Formula  Method  Remark  Single-path rate of adatom descent at the step via atomic exchange at 25 °C [s⁻¹]
single aluminum adatom at an A-type step, with its square microfacet, on Cu(111)  transition-state theory on RPBE with r²SCAN+rVV10's prefactor  the same calculation in r2SCAN+rVV10 missed its lab check on barriers; the prefactor is assumed, and may be tenfold off  7.3e+10